wurtzite zinc(II) oxide (space group P6₃mc), Ag at the Zn position next to In at the Zn position, charge +1, spin 1/2, about C1 symmetry, nucleus: Ag with 4 O at 2.06 to 2.38 Å, part of the defect and with the most spin by DD-PBE0 on HSE06 geometries (remark: transition-metal guests' couplings missed their lab check; the orbital term is left out, and may be large) -> isotropic ¹⁰⁷Ag hyperfine coupling a 50.1 MHz, axial ¹⁰⁷Ag hyperfine coupling b (A∥ = a + 2b) 25.8 MHz
bare monoclinic HfO2(-111), band of the Si-N stretch of N bonded to two C, Hf and Si (mixed with the symmetric Si-C stretch of CH3 bonded to Si; symmetric N-C stretch of CH3 bonded to N; one mode per cell) at the reacting site after the step SiMe2(NMe2)2 → SiMe2(NMe2)* + NMe2*, 1.3 nm² cell by rev-vdW-DF2 (remark: not checked against measurements; the product may have lower forms) -> infrared intensity (per cell, field normal to the surface) 1.3 km/mol